Calculated properties

We ran r2SCAN ΔSCF on r2SCAN+rVV10 geometries on a surface Mo atom (bonded to H and 10 Mo, and to Si of the adsorbate; level with the adsorbate-free surface's top heavy atom; one of 2 alike) beside reacted SiH3Cl (split into SiH2 (on Mo), H (on Mo) and Cl (on Mo)) on bare Mo(110) (coverage 0.89 per nm²) (remark: its lab check passed, but had no case like this; other products may be lower) and found that its core-level Mo 3d5/2 binding energy (from the Fermi level, calibrated to one measured line) is 227.62 eV, its core-level Mo 3d5/2 binding-energy shift (relative to the substrate's own line) is -0.28 eV, its initial-state part of the Mo 3d5/2 shift (relative to the substrate's own line) is -0.25 eV and its final-state (screening) part of the Mo 3d5/2 shift (relative to the substrate's own line) is -0.03 eV.